Sc6Ni2Al [Immm, #71]
functional: DFT (r2SCAN)
maximum ρλ over the transport axes: 48.6 ×10⁻¹⁶ Ω m²

LaPdAuAl2 [P4/nmm, #129]
functional: DFT (r2SCAN)
Bader volume averaged over La sites: 22.2 Å^3
Bader volume averaged over Pd sites: 31.3 Å^3
Bader volume averaged over Au sites: 27.8 Å^3
Bader volume averaged over Al sites: 10.2 Å^3

PuBrCl [P3m1, #156]
functional: r²SCAN+rVV10
magnitude of ms(Pu) with SOC: 4.95 Bohr magnetons
total spin magnetic moment with spin-orbit coupling: 5.86 μB per formula unit

BaTaH7 [P21, #4]
functional: DFT (r2SCAN)
mean atomic volume: 10.7 Å³ per atom

Cu3(SeO3)2Cl2 [C2/m]
functional: r²SCAN+rVV10 shifted to the HSE06 gap
zero-frequency electronic refractive index: 2.01
high-frequency dielectric constant: 4.06
real part of the complex refractive index at 589 nm: 2.10
double refraction at long wavelengths: 0.320
birefringence at a wavelength of 589 nm: 0.398
Abbe number: 15

Tl2RhF8 [C2/m, #12]
functional: DFT (r2SCAN)
perceptual lightness L*: 46
a*: -5
b* value: 11
C* value in CIELAB color space: 12

Nb2CoRh [P4/mmm]
functional: DFT (r2SCAN)
magnetic moment: 0.00 μB per atom

C3H10Cl2N2 [P21/c, #14]
functional: r²SCAN+rVV10 shifted to the HSE06 gap
refractive index at 589 nm at 24° to the c axis: 1.62
refractive index along the b axis at 589 nm: 1.64
RI at 589 nm (vibration direction 14° from a): 1.71

NiSbAs [P2/m, #10]
functional: DFT (r2SCAN)
As 4s orbital occupancy per atom: 1.8
occupied As 4s band center relative to the Fermi level: -11.06 eV
As 4p orbital occupancy per atom: 3.5
occupied As 4p band center relative to the Fermi level: -3.56 eV

Mg4NiPd [P4/mmm]
functional: DFT (r2SCAN)
formation energy: -0.29 eV per atom

Mg3Pd4In [I4/mmm, #139]
functional: DFT (r2SCAN)
avg. Bader charge (Mg): 1.59 e
avg. Bader charge (Pd): -1.30 e
avg. Bader charge (In): 0.44 e

C6H6N4O8 [P-1, #2]
functional: r²SCAN+SOC
spin splitting ΔEVB: 0.00 meV
k-linear spin-splitting coefficient of the valence band: 0.00 eV Å
magnitude of the conduction-band spin splitting: 0.00 meV
coefficient α of the linear-in-k spin splitting in the conduction band: 0.00 eV Å